DFT results

1. Hf3VRh4 (I4/mmm, no. 139): r²SCAN (remark: doubtful) G_VRH 29.30 GPa, Hill Young's modulus EH 83.55 GPa, single-crystal elastic constant C11 235.0 GPa, single-crystal elastic constant C12 137.1 GPa, single-crystal elastic constant C13 187.3 GPa, single-crystal elastic constant C33 220.5 GPa
2. Cu2HgTiSe2Te2 (C2, no. 5): MACE-MPA-0 (machine-learned potential) G_VRH 12.89 GPa, Hill Young's modulus EH 35.19 GPa, Poisson's ratio (Voigt–Reuss–Hill average) 0.365, longitudinal sound velocity vl (polycrystalline) 3.164 km s⁻¹, transverse acoustic velocity vT in polycrystalline form 1.460 km s⁻¹, Debye temperature (elastic) 163.1 K
3. C5H8Cl8Ta2O5 (P21/c, no. 14): PET-OMat-S+D3(BJ) (machine-learned potential) G_VRH 6.21 GPa, Hill Young's modulus EH 15.49 GPa, Poisson's ratio (Voigt–Reuss–Hill average) 0.247
4. NiPtGe4 (P21212): MACE-MPA-0 (machine-learned potential) G_VRH 37.71 GPa, Hill Young's modulus EH 101.6 GPa, Poisson's ratio (Voigt–Reuss–Hill average) 0.347, longitudinal sound velocity vl (polycrystalline) 4.269 km s⁻¹, transverse acoustic velocity vT in polycrystalline form 2.067 km s⁻¹, Debye temperature (elastic) 268.6 K